DFT results

Within B2GP-PLYP-D3(BJ)//ωB97X-D3(BJ), the gas-phase dissociative ionization e⁻ + NiCp(allyl) → Ni(allyl) + Cp⁺ + 2 e⁻ (remark: not checked against measurements) is found to have a thermochemical onset at 0 K of 12.52 eV.
Within r2SCAN-D4//ωB97X-D3(BJ), the gas-phase ion-pair formation e⁻ + thiophene → C4H3S⁺ (SMILES [c]1ccsc1) + H⁻ + e⁻ (remark: not checked against measurements; a ground state's spin is unsure) is found to have a thermochemical onset at 0 K of 12.83 eV.
Within r2SCAN-D4//ωB97X-D3(BJ), the gas-phase dissociative electron attachment e⁻ + acnac → CH3C(O)CHC(CH3)N⁻ + CH3 (parent molecule: the neutral radical of the 4-methylamino-3-penten-2-onato ligand) (remark: not checked against measurements) is found to have a thermochemical onset at 0 K of 0.57 eV.
Within PBE0-D3(BJ)//ωB97X-D3(BJ), gas-phase RuF2⁺ production via e⁻ + RuF2(NH2) → RuF2⁺ + NH2 + 2e⁻ (remark: not checked against measurements; a ground state's spin is unsure) is found to have a thermochemical onset at 0 K of 12.38 eV.
Within B2GP-PLYP-D3(BJ)//ωB97X-D3(BJ), the gas-phase dissociative ionization e⁻ + ScHCl2 → ScHCl + Cl⁺ + 2 e⁻ (remark: not checked against measurements) is found to have a thermochemical onset at 0 K of 18.14 eV.
the gas-phase dissociative ionization e⁻ + Sb(vinyl) → Sb + C2H3⁺ + 2 e⁻ was studied in PBE0-D3(BJ)//ωB97X-D3(BJ) (remark: not checked against measurements), where its thermochemical onset at 0 K equals 11.21 eV.
Within PBE0-D3(BJ)//ωB97X-D3(BJ), the reaction W(CO)4(PF3)(g) + e⁻ → W(CO)4⁺(g) + PF3⁻(g) + e⁻ (remark: not checked against measurements) is found to have a thermochemical onset at 0 K of 10.27 eV.
Within r2SCAN-D4//ωB97X-D3(BJ), Pb–F bond cleavage on electron attachment to gas-phase PbF giving F⁻ and neutral Pb (remark: not checked against measurements; an atom's spin-orbit lowering may be too small) is found to have a thermochemical onset at 0 K of 0.90 eV.